First-principles data

Nb-for-Mo substitution in amorphous Mo2C (mean of the per-site values) was studied in PBEsol on r2SCAN geometries (remark: not checked against measurements; a learned potential made the glass; sites were chosen for an easy hop of the host's atom), where its binding energy of the solute–V_Mo pair at neighbouring sites (positive = bound) equals 0.12 eV, its vacancy-mediated migration barrier into an adjacent Mo vacancy equals 0.70 eV and its ΔQ relative to Mo self-diffusion (ΔEm − Eb, vacancy mechanism, Eb > 0 for attraction) equals -0.41 eV.